First-principles data

r²SCAN+rVV10 predicts that P6/mmm SrPd5(10-10) on I4/mmm Sr4As2O(110) (remark: this method failed a lab check: work of separation) has a work of separation of 1.91 J/m².
r²SCAN with HSE06 band edges gives Zr$_5$Ge$_3$ on CdTe(110) (remark: this method failed its lab check) an electron barrier of -0.08 eV and a hole barrier of 1.32 eV.
r²SCAN gives VIr3 on InAs(001) an interface energy of 1.11 J/m².
r²SCAN+rVV10 predicts that R3m NiS(02-21) on I4/mmm Ca2ZnN2(001) has a shortest distance across of 1.86 Å and an interface dipole of 3.19 eV.